Computed values

Task: estimate the DFT-PBEsol result for a (101)-oriented surface of Ta$_{4}$O in I4/mmm.
Answer: E$_{surf}$ 2.45 J/m^2

Q: What does DFT-r2SCAN give for FeCa$_{6}$N$_{5}$ in Pbcm?
A: The crystal density is 2.99 g cm⁻³, the decomposition energy (negative if stable) is -14 meV atom⁻¹ and the cohesive energy of the solid is 4.38 eV atom⁻¹.

Task: estimate the DFT-r2SCAN result for the (11-20) surface of LuYO3 in P63cm.
Answer: E$_{surf}$ 1.15 J/m^2

Q: What does r2SCAN+rVV10 give for TlPF6 in P63/mmc?
A: The magnetization M is 0.00 μ_B/atom.

Task: estimate the DFT-r2SCAN result for K2Na2ScIn3O8 in R-3m.
Answer: ΔH$_{f}$ -2.13 eV atom⁻¹

Q: What does DFT-r2SCAN give for a (110)-oriented surface of Al$_{2}$Ni$_{2}$CuCs$_{5}$O$_{10}$ in P1 (remark: may be polar)?
A: The E$_{surf}$ is 0.47 J/m^2.

Q: What does DFT-r2SCAN give for TiGe$_{2}$ in P6$_{2}$22?
A: The bulk modulus is 125 GPa.

Q: What does strained cells' levels (r2SCAN, without spin-orbit coupling) give for Bi$_{4}$Al$_{2}$Ba$_{3}$ in C2/c (temperature: 900, bands: hse06, carriers: holes, doping: 19)?
A: The deformation potential constant for holes is 1.7 eV.

Q: What does DFT-r2SCAN give for Sc2SnTe3Se in R3m?
A: The calculated direct band gap is 0.88 eV.

Q: What does DFT-r2SCAN give for Cu2ZnSiSe3S in Cm?
A: The a-axis lattice thermal conductivity at 300 K (r2SCAN, phonon BTE) is 5.29 W/(m·K), the lattice thermal conductivity along the b axis at 300 K (BTE, r2SCAN) is 5.22 W/(m·K), the c-axis κ$_{lat}$ at 300 K from first-principles Boltzmann transport (r²SCAN) is 5.22 W/(m·K), the cutoff MFP giving half of the total lattice thermal conductivity at 300 K by the BTE with the r2SCAN meta-GGA is 163.9 nm, the Tr(κ$_{L}$)/3 of the isotopically pure material at 300 K (BTE, r2SCAN functional) is 5.33 W/(m·K) and the 4-phonon to total scattering rate ratio for heat-carrying modes (phonon BTE, r2SCAN, 300 K) is 11.3 %.

Task: estimate the DFT-r2SCAN result for Os$_{6}$WHf$_{2}$Sc$_{3}$ in P-3m1.
Answer: phonon-limited resistivity at 300 K along the most conductive direction (r2SCAN) 4.53 μΩ cm, maximum-to-minimum directional resistivity ratio from the r²SCAN functional 1.07, Ziman resistivity ρ$_{e}$-ph at T = 77 K (r²SCAN) 0.72 μΩ cm, temperature coefficient of the phonon-limited resistivity at 300 K in r2SCAN 0.363 % per K, Drude transport lifetime τ$_{tr}$ at T = 300 K 56.3 fs and r2SCAN plasma frequency 4.33 eV

Task: estimate the r2SCAN+rVV10 result for sulvanite-type TaCu$_{3}$Te$_{4}$ (temperature: 300).
Answer: highest principal lattice thermal conductivity (LTC) at 300 K from an r2SCAN phonon BTE calculation 5.07 W/(m·K), Tr(κ$_{L}$)/3 of the isotopically pure material at 300 K (BTE, r2SCAN functional) 5.14 W/(m·K), 4-phonon to total scattering rate ratio for heat-carrying modes (phonon BTE, r2SCAN, 300 K) 8.3 %, cutoff MFP giving half of the total lattice thermal conductivity at 300 K by the BTE with the r2SCAN meta-GGA 85.5 nm, a-axis lattice thermal conductivity at 300 K (r2SCAN, phonon BTE) 5.07 W/(m·K) and lattice thermal conductivity along the b axis at 300 K (BTE, r2SCAN) 5.07 W/(m·K)